Calculated properties

PBEsol run on As2CaO8V(100) (C2/m), 4.0 Å film finished: nearest-neighbor distance averaged over all atoms = 1.780 Å, vertical distance between the film's topmost and bottommost nuclei = 3.078 Å, separation of the closest pair of atoms = 1.671 Å